LaLuO₈Ta₂ in No. 2, 2/2 SL
functional: PBE
enthalpy of formation: -3.26 eV atom⁻¹

NiPd in No. 187, 3/3 SL
functional: PET-OMat-S (machine-learned potential)
enthalpy of formation: 0.09 eV atom⁻¹

ordered Ta₀.₅Nb₀.₅MoAs₂ in No. 2, 2/2 SL
functional: PET-MAD-S 1.6 (machine-learned potential)
enthalpy of formation: -0.46 eV atom⁻¹

Al₂GaO₆Sc in No. 8, 2/2 SL
functional: PBEsol
enthalpy of formation: -2.88 eV atom⁻¹

AlBP₂ in No. 156
functional: PBEsol
enthalpy of formation: -0.20 eV atom⁻¹

HfTiSe2TeS in P3m1, 2 + 2 superlattice
functional: PBE+D3(BJ)
enthalpy of formation: -1.17 eV atom⁻¹

TiMoSi2 in P-6m2
functional: PET-OMAD-S (machine-learned potential)
enthalpy of formation: -0.43 eV atom⁻¹

CdHgZn2S2Se2 in P3m1, 3 + 3 superlattice
functional: LDA
remark: doubtful: it includes the strain energy of another functional's geometry
enthalpy of formation: -0.57 eV atom⁻¹

CNNbTa in No. 25, 1/1 SL
functional: MACE-MPA-0 (machine-learned potential)
enthalpy of formation: -0.63 eV atom⁻¹

MoTe2, sheet
functional: PBEsol
remark: doubtful: it includes the strain energy of another functional's geometry
enthalpy of formation: -0.19 eV atom⁻¹

wurtzite zinc(II) selenide in No. 186
functional: PET-OMat-S (machine-learned potential)
enthalpy of formation: -0.71 eV atom⁻¹
measured: ZnSe (F-43m): formation enthalpy -0.8245 eV/atom (298 K)

ordered CoS₀.₅Se₀.₅ in No. 187
functional: r2SCAN
enthalpy of formation: -0.20 eV atom⁻¹